Calculated properties

At the DFT-PBEsol level, Sc2VAsO8 (space group I-4m2) shows an absorption edge at α = 10 μm⁻¹ of 3.703 eV, a reflectance (589 nm) of 15.21 %, a n at 589 nm of 2.278, an imaginary refractive index (589 nm) of 0.000 and a n at 193 nm of 2.384.

At the TASK level, Ca2MgS3 (space group Immm) shows an absorption edge at α = 10 μm⁻¹ of 5.080 eV, a reflectance (589 nm) of 12.35 %, a n at 589 nm of 2.083, an imaginary refractive index (589 nm) of 0.000, a n at 193 nm of 2.576 and an imaginary refractive index (193 nm) of 0.870.

According to DFT-HSE06, SrPbCa2Zn2S6 (space group Amm2) has an absorption edge at α = 10 μm⁻¹ of 4.059 eV, a reflectance (589 nm) of 18.02 %, a n at 589 nm of 2.475, an imaginary refractive index (589 nm) of 0.000, a n at 193 nm of 2.298 and an imaginary refractive index (193 nm) of 1.878.

According to r2SCAN0, CaH4O2BrCl (space group Cm) has an absorption edge at α = 10 μm⁻¹ of 7.853 eV, a reflectance (589 nm) of 4.604 %, a n at 589 nm of 1.546, an imaginary refractive index (589 nm) of 0.000, a n at 193 nm of 1.738 and an imaginary refractive index (193 nm) of 0.000.

At the DFT-PBEsol level, BeAg2SiTe4 (space group I-4) shows an absorption edge at α = 10 μm⁻¹ of 1.588 eV, a reflectance (589 nm) of 32.46 %, a n at 589 nm of 3.258, an imaginary refractive index (589 nm) of 1.080, a n at 193 nm of 1.492 and an imaginary refractive index (193 nm) of 2.081.

According to v2-sregTM, IrP2 (space group P2_1/c) has an absorption edge at α = 10 μm⁻¹ of 1.928 eV, a reflectance (589 nm) of 43.42 %, a n at 589 nm of 4.755, an imaginary refractive index (589 nm) of 0.705, a n at 193 nm of 2.165 and an imaginary refractive index (193 nm) of 2.559.

At the DFT-PBEsol level, ZnSe (space group P4_2/mnm) shows an absorption edge at α = 10 μm⁻¹ of 3.007 eV, a n at 193 nm of 2.275 and an imaginary refractive index (193 nm) of 2.279. When ZnSe (F-43m) is measured, the refractive index is 2.4 (mean value).

At the DFT-r2SCAN level, In4Sn3O12 (space group P1) shows an absorption edge at α = 10 μm⁻¹ of 3.612 eV, a reflectance (589 nm) of 13.92 %, a n at 589 nm of 2.189, an imaginary refractive index (589 nm) of 0.048, a n at 193 nm of 2.165 and an imaginary refractive index (193 nm) of 0.580.

At the DFT-PBEsol level, chalcopyrite ZnSiAs2 shows an absorption edge at α = 10 μm⁻¹ of 1.952 eV, a reflectance (589 nm) of 45.06 %, a n at 589 nm of 4.899, an imaginary refractive index (589 nm) of 0.932, a n at 193 nm of 1.227 and an imaginary refractive index (193 nm) of 2.590. Experimentally, ZnSiAs2 (I-42d) has a refractive index of 3.19 (chalcopyrite, at 10600 nm).

According to DFT-HSE06, ZrMo2O8 (space group C2/m) has an absorption edge at α = 10 μm⁻¹ of 4.527 eV, a reflectance (589 nm) of 13.11 %, a n at 589 nm of 2.135, an imaginary refractive index (589 nm) of 0.000, a n at 193 nm of 1.926 and an imaginary refractive index (193 nm) of 1.071.

At the r2SCAN-L level, LaYSc2O8 (space group Cm) shows an absorption edge at α = 10 μm⁻¹ of 4.054 eV, a reflectance (589 nm) of 14.57 %, a n at 589 nm of 2.235, an imaginary refractive index (589 nm) of 0.000, a n at 193 nm of 2.492 and an imaginary refractive index (193 nm) of 1.221.

According to N12-SX, MgGeP2 (space group Fdd2) has an absorption edge at α = 10 μm⁻¹ of 3.089 eV, a reflectance (589 nm) of 26.35 %, a n at 589 nm of 3.110, an imaginary refractive index (589 nm) of 0.000, a n at 193 nm of 2.124 and an imaginary refractive index (193 nm) of 2.589.

At the WC level, TlKS (space group Pnma) shows an absorption edge at α = 10 μm⁻¹ of 2.311 eV, a reflectance (589 nm) of 27.59 %, a n at 589 nm of 3.192, an imaginary refractive index (589 nm) of 0.243, a n at 193 nm of 1.051 and an imaginary refractive index (193 nm) of 1.165.

According to DD-RSH-CAM, PbTaNbV2O11 (space group R3m) has an absorption edge at α = 10 μm⁻¹ of 5.650 eV, a reflectance (589 nm) of 11.74 %, a n at 589 nm of 2.042, an imaginary refractive index (589 nm) of 0.000, a n at 193 nm of 2.864 and an imaginary refractive index (193 nm) of 0.907.

At the DFT-r2SCAN level, Sn4Hg2SeS2Te3 (space group Pm) shows an absorption edge at α = 10 μm⁻¹ of 1.215 eV, a reflectance (589 nm) of 47.60 %, a n at 589 nm of 3.810, an imaginary refractive index (589 nm) of 2.439, a n at 193 nm of 1.325 and an imaginary refractive index (193 nm) of 1.810.

According to revTPSS, ordered In0.1Ga0.1Al0.8As0.4Sb0.6 (space group Pm) has an absorption edge at α = 10 μm⁻¹ of 2.125 eV, a reflectance (589 nm) of 38.07 %, a n at 589 nm of 4.172, an imaginary refractive index (589 nm) of 0.446, a n at 193 nm of 0.913 and an imaginary refractive index (193 nm) of 2.318.

At the DFT-PBEsol level, C40 MoSi2 shows an absorption edge at α = 10 μm⁻¹ of 1.232 eV, a reflectance (589 nm) of 52.26 %, a n at 589 nm of 4.742, a n at 193 nm of 2.109 and an imaginary refractive index (193 nm) of 3.594. When MoSi2 (C11b, I4/mmm) is measured, the refractive index is 2.991 (single crystal, at 400 nm, along c, ellipsometry).

According to DFT-PBEsol, ordered Mg0.5Zn0.5HfN2 (space group C2) (remark: doubtful: it relaxed to a cell whose proportions differ from the given one's by over 8%) has an absorption edge at α = 10 μm⁻¹ of 3.429 eV, a reflectance (589 nm) of 22.04 %, a n at 589 nm of 2.770, an imaginary refractive index (589 nm) of 0.000, a n at 193 nm of 2.092 and an imaginary refractive index (193 nm) of 2.341.

At the DFT-PBEsol level, RhPSe (space group P2_13) shows an absorption edge at α = 10 μm⁻¹ of 1.677 eV, a reflectance (589 nm) of 52.20 %, a n at 589 nm of 5.411, an imaginary refractive index (589 nm) of 2.045, a n at 193 nm of 1.212 and an imaginary refractive index (193 nm) of 2.012.

According to B3LYP, SrTe3 (space group P-42_1m) has an absorption edge at α = 10 μm⁻¹ of 2.381 eV, a reflectance (589 nm) of 38.19 %, a n at 589 nm of 4.222, an imaginary refractive index (589 nm) of 0.230, a n at 193 nm of 1.567 and an imaginary refractive index (193 nm) of 1.987.

According to DFT-PBEsol, Ca3NiMnO6 (space group R-3c) (remark: not the ground state) has an absorption edge at α = 10 μm⁻¹ of 2.287 eV, a reflectance (589 nm) of 22.30 %, a n at 589 nm of 2.777, an imaginary refractive index (589 nm) of 0.177, a n at 193 nm of 1.932 and an imaginary refractive index (193 nm) of 1.084.

At the DFT-r2SCAN level, LaSbO4 (space group C2/c) shows an absorption edge at α = 10 μm⁻¹ of 4.404 eV, a reflectance (589 nm) of 12.10 %, a n at 589 nm of 2.066, an imaginary refractive index (589 nm) of 0.000, a n at 193 nm of 2.339 and an imaginary refractive index (193 nm) of 0.661.

At the r2SCANh level, ordered In0.2Al0.2Ga0.6Sb (space group Cm) shows an absorption edge at α = 10 μm⁻¹ of 2.013 eV, a reflectance (589 nm) of 41.37 %, a n at 589 nm of 4.510, a n at 193 nm of 0.967 and an imaginary refractive index (193 nm) of 2.519.

According to DSH, Ca2MgTe2S (space group Immm) has an absorption edge at α = 10 μm⁻¹ of 4.270 eV, a reflectance (589 nm) of 17.40 %, a n at 589 nm of 2.431, an imaginary refractive index (589 nm) of 0.000, a n at 193 nm of 2.535 and an imaginary refractive index (193 nm) of 2.128.